Calculated properties

When cubic SrVO3 [Pm-3m] is calculated with PBEsol (remark: the magnetic order is undecided), the largest atomic moment is 0.14 μB, the magnetisation is 0.04 T, the size of the spin polarisation at Fermi level is 7 % and the lead of parallel spins over the best other order is 2 meV per magnetic atom.
When Zr₁₅VSi₁₆ [Cm, no. 8] is calculated with r2SCAN (remark: the magnetic order is undecided), the largest atomic moment is 0.66 μB, the magnetisation is 0.01 T and the size of the spin polarisation at Fermi level is 15 %.
We ran r2SCAN on Y₂₀MnSi₁₁ [Amm2, no. 38] (remark: the magnetic order is undecided) and found that its largest atomic moment is 3.71 μB, its magnetisation is 0.00 T, its size of the spin polarisation at Fermi level is 17 % and its lead of parallel spins over the best other order is -1 meV per magnetic atom.
We ran r2SCAN+U on RhTi₇Si₈O₂₈ [C2, no. 5] (remark: the magnetic order is undecided) and found that its largest atomic moment is 0.73 μB, its magnetisation is 0.02 T and its lead of parallel spins over the best other order is -7 meV per magnetic atom.